DFT results

[PBEsol+DMFT] divanadium carbide (V2C) (R-3m): largest long-lived d-shell local moment in the paramagnetic state = 0.169 Bohr magnetons, maximum instantaneous local moment of a d shell = 1.808 Bohr magnetons, mass enhancement m*/m = 1.236
[MACE-MPA-0 (machine-learned potential)] Nb2TaW2 (I4/mmm): elastic stiffness constant C44 = 39.00 GPa, Hill-averaged Poisson ratio = 0.378, longitudinal sound velocity vl (polycrystalline) = 4.919 km/s, transverse wave speed cT in a polycrystalline solid = 2.180 km/s, Debye temperature from elastic constants = 283.1 K